DFT results

gaseous Mn(OH)2⁻, quintet, anion of: dihydroxomanganese / ωB97X-D3(BJ) / Mn Hirshfeld charge: -0.15 e / Hirshfeld charge on each OH ligand: -0.42 e / Hirshfeld spin population on the Mn atom: 3.93 / Hirshfeld spin density on each hydroxide ligand: 0.03
In-Ga-Zn oxide (amorphous, 5:1:6 metal atomic ratio), In atom (bonded to 5 O; 3.84 Å from the defect) at an O vacancy (charge +2; the missing O was bonded to 1 In and 3 Zn; nearest metals Zn at 1.8 Å, Zn at 2.4 Å, Zn at 2.5 Å, Zn at 2.9 Å and In at 3.2 Å) / LAK on r2SCAN geometries (remark: such values missed their lab check, which had only other elements; a learned potential made the glass) / ¹¹⁵In quadrupolar coupling constant C_Q: 261 MHz
SiO₂ (amorphous, surface OH: 4.1 nm⁻²), band of the N-C stretch of CH3 bonded to N (mixed with the skeletal bend at Hf bonded to three N and O; N-C stretch of CH2 bonded to C and N; the higher in wavenumber of 2 such; 2 modes per cell) at the reacting site before the step O-H* + O-Hf(NEtMe)3* → (O)2Hf(NEtMe)2* + HNEtMe (earlier: Hf(NEtMe)4 binds at O-H and loses NEtMe as HNEtMe), supercell cross-section 1.5 nm² / rev-vdW-DF2 (remark: not checked against measurements; one small patch, and a learned potential made the glass) / per-cell infrared absorption intensity for light polarized normal to the surface: 0.9 km/mol
low-density a-InGaZnO₄ model with ρ = 4.75 g·cm⁻³, O atom (bonded to 3 In; 3.36 Å from the defect) at an O vacancy holding two H (charge +2; as one H on metal and a hydroxyl; the missing O was bonded to 1 In and 3 Zn; nearest metals Zn at 1.9 Å, In at 1.9 Å, Zn at 2.0 Å, Zn at 3.1 Å and Zn at 3.2 Å) / LAK on r2SCAN geometries (remark: such values missed their lab check; a learned potential made the glass) / ¹⁷O C_Q: 5.10 MHz
anatase TiO2 [I41/amd], N on O's site next to interstitial H, charge +1, spin 1/2, about Cs symmetry / DD-PBE0 on HSE06 geometries (remark: this charge is never the stable one) / sum of H atomic spin populations: 0.05 electrons / sum of N atomic spin populations: 0.75 electrons / sum of O atomic spin populations: 0.23 electrons / sum of Ti atomic spin populations: -0.03 electrons
reaction [Ru(H₂O)₆]²⁺ + C₃H₃N₂⁻ ⇌ [Ru(C₃H₄N₂)(OH)(H₂O)₄]⁺ + H₂O in aqueous solution, ligand, in any protonation state: imidazole / LC-ωPBE-D3(BJ)/SMD//B3LYP-D4 with no outer waters (remark: the same calculation in ωB97M-V/SMD missed its lab check; the method's mean absolute error on like measurements is 8.8 log units) / lg K for complex formation at 25 °C: 19.2
isolated H⁰–Hg⁰ atom pair, lowest state found, head-on (180° c.m. scattering), c.m. energies / scalar-relativistic MP2 (remark: not checked against measurements) / closest-approach distance at 1000 eV: 0.2277 Å / closest-approach distance at 3000 eV: 0.1327 Å
gas-phase dissociative electron attachment e⁻ + WCl5(SMe) → WCl5 + SMe⁻ / r2SCAN-D4//ωB97X-D3(BJ) (remark: not checked against measurements) / thermodynamic energy threshold E_thr at 0 K: -0.08 eV
gaseous TaI3 / ωB97M-V//PBE0-D3(BJ) / multiplicity of the most stable spin state: 3
adsorbed antimony cluster of 4 atoms on clean monoclinic HfO₂(-111), unreacted with the surface / r2SCAN+rVV10 (remark: this method missed its lab check; the flat form isn't level) / energy of the heaped or upright form less the flat-lying form: -0.39 eV
initially clean Al(111) after adsorption of 4.8 I atoms per nm², reaction 1/2 I2(g) → I(surface), 0.83 nm^2 surface supercell / RPBE//r2SCAN+rVV10 (remark: r2SCAN+rVV10 missed its lab check) / mean energy change of the reaction on going from zero to this coverage: -0.97 eV / ΔEr averaged over the coverage interval starting at 3.6 nm⁻² and ending at this coverage: -0.82 eV
wurtzite ZnO [P63mc], vacancy of Zn next to interstitial H, charge 0, spin 1/2, about C1 symmetry, nucleus: Zn with 4 O at 1.94 to 2.00 Å, 2.0 Å from the atom with the most spin, the higher in isotropic coupling's size of 2 such / DFT-HSE06 (remark: the isotropic part lacks core polarization) / isotropic hyperfine coupling constant of ⁶⁷Zn: -19.7 MHz / axial hyperfine parameter b(⁶⁷Zn) (where A∥ = a + 2b): -1.92 MHz
the reaction CH3CHC* → CH2CHC* + H* on Si-terminated tetragonal MoSi2(112) / harmonic transition-state theory on r2SCAN+rVV10//rev-vdW-DF2 (remark: the same calculation in rev-vdW-DF2 missed its lab check on barriers) / log10 kb (s⁻¹ per site, unit coverages) at 300 °C: 2.3
decomposition of adsorbed SiF₃N(CH₃)₂ to adsorbed N(CH₃)₂ and adsorbed SiF₃ on Co/Si-terminated CoSi(100) / rev-vdW-DF2 (remark: the saddle is mainly another motion than the bond's breaking) / breaking N-Si bond distance at the TS: 1.90 Å / TS imaginary mode frequency with a frozen slab (absolute value): 49 1/cm / total net Bader charge of the adsorbed species in the TS geometry: -0.42 e / change in forward activation energy on including zero-point energy: -0.05 eV
amorphous In₂O₃ (a-In₂O₃), O atom (bonded to 4 In; 2.92 Å from the defect) at an O vacancy holding one H (charge +1; as H on metal; the missing O was bonded to 3 In; nearest metals In at 2.1 Å, In at 2.3 Å, In at 3.1 Å, In at 3.7 Å and In at 3.9 Å) / LAK on r2SCAN geometries (remark: such values missed their lab check; a learned potential made the glass; includes a lasting rearrangement of the glass) / ¹⁷O C_Q: -3.10 MHz
Al + NH₂ dissociation channel of the isolated Al(NH₂) molecule / ωB97M-V//ωB97X-D3(BJ) (remark: not checked against measurements) / BDE(0 K): 4.44 eV